DFT results

- non-crystalline InGaZnO$_{4}$, O atom (bonded to 2 In, 1 Ga and 1 Zn at 1.89 to 2.25 Å), defect-free, melt-quenched sample 4: LAK on r²SCAN geometries (remark: such values missed their lab check; a learned potential made the glass) electric quadrupole coupling constant C_Q of the O-17 nucleus 2.43 MHz